Simulation summary

With PBE0-D3(BJ)//ωB97X-D3(BJ), we obtain for the reaction IrH2Cl2(g) + e⁻ → IrHCl2⁺(g) + H(g) + 2e⁻ (remark: not checked against measurements) a thermochemical threshold energy at 0 K of 12.23 eV.
With PBE0-D3(BJ)//ωB97X-D3(BJ), we obtain for the electron-induced cleavage of a free W(CO)2(NH3) molecule into neutral W(CO)(NH3), the CO⁺ fragment ion and 2 outgoing electrons (remark: not checked against measurements) a thermochemical threshold energy at 0 K of 16.57 eV.
With B2GP-PLYP-D3(BJ)//ωB97X-D3(BJ), we obtain for the gas-phase dissociative ionization e⁻ + AuMe2(PMe3) → AuMe(PMe3) + CH3⁺ + 2 e⁻ (remark: not checked against measurements) a thermochemical threshold energy at 0 K of 9.93 eV.
With B2GP-PLYP-D3(BJ)//ωB97X-D3(BJ), we obtain for dissociative electron attachment to gas-phase RuS producing Ru⁻ and S (remark: not checked against measurements; an atom's spin-orbit lowering may be too small) a thermochemical threshold energy at 0 K of 3.22 eV.
Calculations on the appearance of Cl⁺ from gaseous WH2Cl4 under electron impact (co-products: WH2Cl3 + 2 e⁻) with B2GP-PLYP-D3(BJ)//ωB97X-D3(BJ) (remark: not checked against measurements; a structure keeps a stray imaginary mode) yield a thermochemical threshold energy at 0 K of 15.69 eV.
With B2GP-PLYP-D3(BJ)//ωB97X-D3(BJ), we obtain for the gas-phase dissociative electron attachment e⁻ + GaMe2(GeH3) → GaMe2⁻ + GeH3 (remark: not checked against measurements) a thermochemical threshold energy at 0 K of 2.01 eV.
Calculations on the gas-phase ion-pair formation e⁻ + Al(iBu) → Al⁺ + iBu⁻ + e⁻ with CCSD(T)//ωB97X-D3(BJ) (remark: not checked against measurements) yield a thermochemical threshold energy at 0 K of 8.68 eV.
With B2GP-PLYP-D3(BJ)//ωB97X-D3(BJ), we obtain for the appearance of N⁺ from gaseous CH2FCN under electron impact (co-products: CH2FC + 2 e⁻) (parent molecule: fluoroacetonitrile) (remark: this method's mean absolute error is over its lab check's limit) a thermochemical threshold energy at 0 K of 23.46 eV.